Calculated properties

Compound & Space group & Theory & max. harvester FoM e$_{31}$,f²/ε [GPa] & Piezoelectric d coefficient for hydrostatic loading [pC/N] & Maximum shear-mode piezoelectric charge coefficient [pC/N] & Highest piezoelectric coupling k² for thickness-shear vibration [%] \\
\hline
BiAlB$_2$O$_6$ & R-3 & a symmetry test for piezoelectricity & 0.0 & 0.0 & 0.0 & 0.0 \\
AlFeCa$_2$PO$_3$ & P4/nmm & a symmetry test for piezoelectricity & 0.0 & 0.0 & 0.0 & 0.0 \\